Simulation summary

r2SCAN gives the double perovskite OsNiBa2O6(111) surface (terminated by half a plane of Ni, with BaO3 beneath) a WF of 3.44 eV.